compound & case & theory & remark & result \\
\hline
V at an Ru site in a-Ru$_{80}$P$_{20}$ & average over sites & r²SCAN & not checked against measurements; a learned potential made the glass; sites were chosen for an easy hop of the host's atom & E$_{bind}$ to an adjacent Ru vacancy (> 0 for attraction) 0.00 eV; migration energy for exchange with a neighbouring Ru vacancy 0.74 eV \\
Re substituting for Ru in amorphous Ru$_{37}$Ta$_{37}$N$_{26}$ & average over sites & PBEsol on r²SCAN geometries & not checked against measurements; a learned potential made the glass; only 1 site gave a value; sites were chosen for an easy hop of the host's atom & E$_{bind}$ to an adjacent Ru vacancy (> 0 for attraction) -0.07 eV; vacancy-hop activation energy relative to Ru self-diffusion (migration barrier difference minus binding energy) 0.19 eV \\